Within DFT (r2SCAN), the (001) surface of CaCrNiAs2 (I-4m2) (ending in half a plane of Ca over As) is found to have a surface energy of 0.61 J/m2.
Zr₂GaC(10-11) surface (R-3m, #166) (terminated by a half-occupied layer of Ga, with Zr beneath) was studied in DFT (r2SCAN), where its surface energy equals 2.06 J/m2.